Simulation summary

When tetragonal MgSc$_{3}$Ru$_{2}$ [P4/mmm, no. 123] is calculated with r2SCAN meta-GGA, the enthalpy of formation is -0.5 eV/atom.

When monoclinic Mg$_{2}$Zn$_{4}$S$_{2}$TeSe$_{3}$ [C2, no. 5] is calculated with r2SCAN meta-GGA, the enthalpy of formation is -1.0 eV/atom.

When orthorhombic AgCu$_{2}$Pt [Ama2, no. 40] is calculated with DFT (PBEsol), the enthalpy of formation is 0.0 eV/atom.

We ran HSE06 hybrid DFT on tetragonal Sr$_{2}$SeH$_{2}$ [I4/mmm, no. 139] and found that its enthalpy of formation is -1.2 eV/atom.

We ran RPA@r2SCAN on tetragonal AuAg$_{2}$In [I4/mmm, no. 139] and found that its enthalpy of formation is -0.1 eV/atom.

When orthorhombic In$_{2}$Al$_{2}$P$_{3}$As [Pmm2, no. 25] is calculated with r2SCAN meta-GGA, the enthalpy of formation is -0.5 eV/atom.

We ran PET-OMAD-S (machine-learned potential) on tetragonal TiNbIn$_{2}$ [P4/mmm, no. 123] and found that its enthalpy of formation is -0.1 eV/atom.

We ran HSE06 hybrid DFT on triclinic Ag$_{2}$ScGaSSe$_{3}$ [P1, no. 1] and found that its enthalpy of formation is -0.9 eV/atom.

When hexagonal Ba$_{2}$Rh [P6$_{3}$mc, no. 186] is calculated with r2SCAN+SOC, the enthalpy of formation is -0.2 eV/atom.

We ran BEEF-vdW on cubic gallium niobate [F$\bar{4}$3m, no. 216] and found that its enthalpy of formation is -2.3 eV/atom.

We ran r2SCAN+SOC on rhombohedral Ba$_{2}$CuAg [R3m, no. 160] and found that its enthalpy of formation is -0.1 eV/atom.

We ran HSE06 hybrid DFT on orthorhombic Ga$_{5}$AlP$_{4}$Sb$_{2}$ [Pmm2, no. 25] and found that its enthalpy of formation is -0.4 eV/atom.

When rhombohedral Cd$_{2}$Mg$_{5}$O$_{7}$ [R3m, no. 160] is calculated with SCAN+rVV10 (remark: doubtful: it includes the strain energy of another functional's geometry), the enthalpy of formation is -2.4 eV/atom.

When orthorhombic RbSnH [Ama2, no. 40] is calculated with r2SCAN meta-GGA, the enthalpy of formation is -0.3 eV/atom.

We ran SOGGA on tetragonal Zr$_{2}$TiRh [P4/mmm, no. 123] and found that its enthalpy of formation is -0.4 eV/atom.

When Nb3CoAl3Si2 [P-62m] is calculated with r2SCAN+rVV10, the enthalpy of formation is -0.5 eV/atom.

When triclinic YLu$_{5}$WO$_{12}$ [P1, no. 1] is calculated with DFT (PBEsol), the enthalpy of formation is -3.4 eV/atom.

When tetragonal BaHfN$_{2}$ [I$\bar{4}$2d, no. 122] is calculated with DFT (PBEsol), the enthalpy of formation is -1.4 eV/atom.

We ran rVV10 on monoclinic VPb$_{2}$Br$_{6}$ [C2/m, no. 12] and found that its enthalpy of formation is -1.1 eV/atom.

We ran r2SCAN meta-GGA on HfNb2N [P4/nmm] and found that its enthalpy of formation is -0.9 eV/atom.

We ran PET-MAD-S 1.6 (machine-learned potential) on tetragonal Ga$_{2}$AsBi [I$\bar{4}$2d, no. 122] and found that its enthalpy of formation is -0.2 eV/atom.

We ran HSE06 hybrid DFT on monoclinic Sr$_{4}$AgAu$_{3}$Bi$_{4}$ [Cm, no. 8] (remark: doubtful: it includes the strain energy of another functional's geometry) and found that its enthalpy of formation is -0.8 eV/atom.

We ran PET-OMat-S (machine-learned potential) on tetragonal Nb$_{6}$TaZn [I4/mmm, no. 139] and found that its enthalpy of formation is 0.1 eV/atom.

We ran LAK on CsZnSb [P-6m2] and found that its enthalpy of formation is -0.5 eV/atom.

We ran DFT-LDA on monoclinic TaTiMo$_{10}$ [C2/m, no. 12] (remark: doubtful: it includes the strain energy of another functional's geometry) and found that its enthalpy of formation is -0.1 eV/atom.

We ran DFT (PBEsol) on MgAgVO4 [I-4] and found that its enthalpy of formation is -2.0 eV/atom.

When orthorhombic Ti$_{2}$WGe$_{2}$Si$_{4}$ [C222, no. 21] is calculated with HSE06 hybrid DFT (remark: doubtful: it includes the strain energy of another functional's geometry), the enthalpy of formation is -0.4 eV/atom.

When Cd2SrS3 [Immm] is calculated with r2SCAN+rVV10, the enthalpy of formation is -1.3 eV/atom.

When rhombohedral ordered Cd$_{0.8}$Hg$_{0.2}$Te [R3m, no. 160] is calculated with WC, the enthalpy of formation is -0.2 eV/atom.

When trigonal Ba$_{3}$TiZr$_{2}$O$_{9}$ [P$\bar{3}$m1, no. 164] is calculated with r2SCAN meta-GGA, the enthalpy of formation is -3.5 eV/atom.

When Au2TiAl [Fm-3m] is calculated with DFT-LDA, the enthalpy of formation is -0.5 eV/atom.

We ran r2SCAN meta-GGA on BaSrZn2In2 [P-3m1] and found that its enthalpy of formation is -0.4 eV/atom.